DFT results

Calculations on Sc8C3O3N (space group R-3m) with DFT (r2SCAN) yield an unscreened plasma energy of the conduction electrons of 2.76 eV, a minimum unscreened plasma energy over polarizations of 2.59 eV, a lowest plasmon energy ħω_pl of 11.60 eV, a solar absorptance of an opaque sample of 67 %, a T_lum (film thickness 10 nm) of 49 % and a width of the energy range where the principal components of Re ε differ in sign of 0.00 eV.

With DFT (r2SCAN), we obtain for monoclinic BaMgZn (space group #12) an unscreened plasma energy of the conduction electrons of 3.31 eV, a minimum unscreened plasma energy over polarizations of 2.40 eV, a lowest plasmon energy ħω_pl of 9.00 eV, a negative of the ratio of the real to the imaginary part of the permittivity at 633 nm of 0.23, a solar absorptance of an opaque sample of 42 % and a T_lum (film thickness 10 nm) of 32 %.

Calculations on tetragonal Y₂HfIr₄Ga₃ (space group #115) with DFT (r2SCAN) yield an unscreened plasma energy of the conduction electrons of 3.16 eV, a minimum unscreened plasma energy over polarizations of 2.13 eV, a lowest plasmon energy ħω_pl of 14.76 eV, a solar absorptance of an opaque sample of 47 %, a T_lum (film thickness 10 nm) of 28 % and a width of the energy range where the principal components of Re ε differ in sign of 0.00 eV.

Calculations on tetragonal Ru₄ZnAl₅ (space group #123) with DFT (r2SCAN) yield an unscreened plasma energy of the conduction electrons of 5.58 eV, a minimum unscreened plasma energy over polarizations of 3.93 eV, a lowest plasmon energy ħω_pl of 21.92 eV, a solar absorptance of an opaque sample of 42 %, a T_lum (film thickness 10 nm) of 35 % and a width of the energy range where the principal components of Re ε differ in sign of 0.00 eV.

Calculations on orthorhombic V₃CrRu₄ (space group #47) with DFT (r2SCAN) yield an unscreened plasma energy of the conduction electrons of 4.55 eV, a minimum unscreened plasma energy over polarizations of 4.31 eV, a lowest plasmon energy ħω_pl of 10.73 eV, a solar absorptance of an opaque sample of 36 %, a T_lum (film thickness 10 nm) of 11 % and a width of the energy range where the principal components of Re ε differ in sign of 0.00 eV.

With DFT (r2SCAN), we obtain for La3Au2Zn (space group Cmmm) an unscreened plasma energy of the conduction electrons of 4.41 eV, a minimum unscreened plasma energy over polarizations of 4.13 eV, a lowest plasmon energy ħω_pl of 11.78 eV, a negative of the ratio of the real to the imaginary part of the permittivity at 633 nm of 0.31, a solar absorptance of an opaque sample of 37 % and a T_lum (film thickness 10 nm) of 28 %.

Calculations on monoclinic Zr₂Te (space group #12) with DFT (r2SCAN) yield an unscreened plasma energy of the conduction electrons of 2.18 eV, a minimum unscreened plasma energy over polarizations of 2.09 eV, a lowest plasmon energy ħω_pl of 17.60 eV, a solar absorptance of an opaque sample of 46 %, a T_lum (film thickness 10 nm) of 19 % and a width of the energy range where the principal components of Re ε differ in sign of 0.00 eV.

Calculations on ZrPd7Sb2 (space group I4/mmm) with DFT (r2SCAN) yield an unscreened plasma energy of the conduction electrons of 3.03 eV, a minimum unscreened plasma energy over polarizations of 2.84 eV, a negative of the ratio of the real to the imaginary part of the permittivity at 633 nm of 0.10, a solar absorptance of an opaque sample of 41 %, a T_lum (film thickness 10 nm) of 15 % and a width of the energy range where the principal components of Re ε differ in sign of 0.00 eV.

Calculations on orthorhombic TaMo₅ (space group #65) with DFT (r2SCAN) yield an unscreened plasma energy of the conduction electrons of 7.06 eV, a minimum unscreened plasma energy over polarizations of 6.97 eV, a lowest plasmon energy ħω_pl of 11.07 eV, a negative of the ratio of the real to the imaginary part of the permittivity at 633 nm of 0.03, a solar absorptance of an opaque sample of 34 % and a T_lum (film thickness 10 nm) of 15 %.

With DFT (r2SCAN), we obtain for tetragonal Ti₃Co₂Rh (space group #123) an unscreened plasma energy of the conduction electrons of 3.82 eV, a minimum unscreened plasma energy over polarizations of 2.52 eV, a lowest plasmon energy ħω_pl of 14.69 eV, a solar absorptance of an opaque sample of 47 %, a T_lum (film thickness 10 nm) of 22 % and a width of the energy range where the principal components of Re ε differ in sign of 0.00 eV.

With DFT (r2SCAN), we obtain for cubic V₆AuSb (space group #200) an unscreened plasma energy of the conduction electrons of 1.29 eV, a lowest plasmon energy ħω_pl of 17.65 eV, a solar absorptance of an opaque sample of 41 %, a T_lum (film thickness 10 nm) of 15 % and a ⟨ε_2^inter⟩ (800–2500 nm) of 43.

Calculations on monoclinic Sr₂Pd₃Ga₂ (space group #12) with DFT (r2SCAN) yield an unscreened plasma energy of the conduction electrons of 4.20 eV, a minimum unscreened plasma energy over polarizations of 2.53 eV, a lowest plasmon energy ħω_pl of 10.64 eV, a negative of the ratio of the real to the imaginary part of the permittivity at 633 nm of 0.49, a solar absorptance of an opaque sample of 42 % and a T_lum (film thickness 10 nm) of 43 %.